W2IrRh [I4/mmm], (100) surface, 3.9 Å film
functional: r2SCAN
surface formation energy: 3.22 J/m2